r²SCAN+rVV10 gives Cs4Tl3AgBr8 [R-3m] a hull distance of 79 meV per atom, a cohesive energy of the solid of 2.94 eV/atom, a mass per unit volume of 5.04 g/cm³ and a DFT+SOC formation energy of -1.334 eV/atom.